Calculated properties

zinc-blende Si$_{0.5}$Ge$_{0.5}$, $\mathrm{V_{Ge}}$ center, an ordered alloy, charge -1, spin 1/2, about Cs symmetry, nucleus: Ge with 4 Si at 2.40 to 2.47 Å, 5.62 Å from the atom with the most spin by DD-PBE0 on HSE06 geometries (remark: a lower, rearranged state exists; the state is in doubt; the ground state is unsure) → atomic spin population (Voronoi partitioning) 0.053 electrons
alpha-Al2O3 [R-3c], In on Al's site, neutral, 1e20 defects/cm³, averaged over directions by PBEsol (partly with r²SCAN force constants) + T-matrix and Boltzmann transport (remark: the same calculation in r2SCAN missed its lab check) → κ$_{lat}$ at 300 K with boundary scattering (L = 20 nm) 10.8 W/mK, κ$_{lat}$ at 300 K with boundary scattering (L = 100 nm) 16.3 W/mK, κ$_{lat}$ at 300 K with boundary scattering (L = 1000 nm) 22.8 W/mK
threefold-coordinated Si with two C and one N neighbours and an unpaired dangling bond, near the nitrided SiO$_{2}$/4H-SiC(11-20) interface, 0.6 Å into the 4H-SiC from interface 2, total charge +1, reaction: Si-H → bare Si + H in a nearby bond by r²SCAN (remark: one path at one site in one model; an end point may not be fully relaxed; the same calculation in HSE06 missed its lab check) → energy of the transition state relative to the neutral passivated site alone and a hole at the valence edge of 4H-SiC 2.39 eV, energy of the final state relative to the neutral passivated site alone and a hole at the valence edge of 4H-SiC 2.21 eV
β-Mo$_{2}$N(001) surface reaction Mo(NH)F(ad) + H(ad) → Mo(NH)(ad) + HF(ad) (Mo/N termination) by harmonic transition-state theory on rev-vdW-DF2 (remark: this method missed its lab check on barriers; the barrier may be far too high, as the path may not begin at the reactant's lowest pose) → log10 of the site-normalized forward rate constant in s⁻¹ at unit coverages, 200 °C -16.8, log10 of the site-normalized forward rate constant in s⁻¹ at unit coverages, 300 °C -11.4, log10 of the site-normalized forward rate constant in s⁻¹ at unit coverages, 400 °C -7.6